DFT results

reaction IrO(cod)* → IrO* + cod* on Ir(111), cod: 1,5-cyclooctadiene by r2SCAN+rVV10//rev-vdW-DF2 (remark: the same calculation in rev-vdW-DF2 missed its lab check) => forward activation barrier from the adsorbed reactant 2.10 eV
the reaction CH3C* → CH2C* + H* on Al/Ni-terminated NiAl(110) by r2SCAN+rVV10//rev-vdW-DF2 (remark: the same calculation in rev-vdW-DF2 missed its lab check) => forward activation barrier from the adsorbed reactant 0.77 eV
TaN(10-11) surface reaction Ta(CH<sub>3</sub>)Cl* → Ta(CH<sub>3</sub>)* + Cl* (ε phase, N-terminated slab) by optB88-vdW//rev-vdW-DF2 (remark: the same calculation in rev-vdW-DF2 missed its lab check) => forward activation barrier from the adsorbed reactant 0.59 eV
surface reaction CH<sub>2</sub>NH_ads → CHNH_ads + H_ads on single-crystal Mo(321) by optB88-vdW//rev-vdW-DF2 (remark: the same calculation in rev-vdW-DF2 missed its lab check) => forward activation barrier from the adsorbed reactant 0.47 eV, apparent activation energy relative to the gas-phase reactant -2.11 eV
the reaction CH3NC(CH2)NCH3* → CH3NC(CH2)NCH2* + H* on Ru(10-11) by r2SCAN+rVV10//rev-vdW-DF2 (remark: the same calculation in rev-vdW-DF2 missed its lab check) => forward activation barrier from the adsorbed reactant 0.56 eV
reaction AlCpI* → Al(Cp)* + I* on Al/Ir-terminated IrAl(110) by optB88-vdW//rev-vdW-DF2 (remark: the same calculation in rev-vdW-DF2 missed its lab check; the saddle has no imaginary mode on a rigid slab; close to its periodic image, so may depend on the cell's size) => forward activation barrier from the adsorbed reactant 0.69 eV
surface reaction cyclo[CH(CH<sub>3</sub>)CH<sub>2</sub>CH<sub>2</sub>CH<sub>2</sub>CH<sub>2</sub>](ads) → cyclo[C(CH<sub>3</sub>)CH<sub>2</sub>CH<sub>2</sub>CH<sub>2</sub>CH<sub>2</sub>](ads) + H(ads) on Rh(211) by RPBE//rev-vdW-DF2 (remark: the reactant is unbound in this method, so this means little) => forward activation barrier from the adsorbed reactant 0.67 eV
the reaction (CH3)3CNH2* → (CH3)3CNH* + H* on Si-terminated tetragonal WSi2(112) by RPBE//rev-vdW-DF2 => forward activation barrier from the adsorbed reactant 1.06 eV, apparent activation energy relative to the gas-phase reactant 0.49 eV
dissociation of adsorbed cyclo[CH(SiCl<sub>3</sub>)CHCHCHCH] into adsorbed Cp and adsorbed SiCl<sub>3</sub> on Si-terminated C54-TiSi<sub>2</sub>(111) by rev-vdW-DF2 (remark: this method missed its lab check; a lower path, on which other bonds change too, may exist) => forward activation barrier from the adsorbed reactant 1.11 eV, apparent activation energy relative to the gas-phase reactant 0.33 eV